First-principles data

Q: What does SevenNet-l3i5 (machine-learned potential) give for Sr3Zn6Al3Si2Ge in C2?
A: The polycrystalline shear wave velocity is 2.096 km s⁻¹ and the θD^el is 256.9 K.

Q: What does revTPSS give for a Bi atom occupying a Cu lattice site (site 1 of 3) in Cu₂C₃S₃ in P1̄ (25% Bi doping)?
A: The electronic DOS in a window of about ±0.4 eV centered on the Fermi energy is 0.245 states/eV per atom.